[PBEsol with a finer k-mesh on r2SCAN+rVV10 geometries] a shorted capacitor of polar (Pca21) Hf0.5Zr0.5O2 (111) between Ir(111) electrodes, 6 cation planes thick, ordered alloy, fcc Ir strained to fit the film, abrupt single-domain model, polarization counted from cubic fluorite, with 1/2 O added for each outermost cation at its top interface, polarized away from the top interface (remark: not checked against measurements; includes any change in the interface's reconstruction): energy change from the stoichiometric interface (relative to O2 at 0 K, uncorrected) = -1.28 eV per O added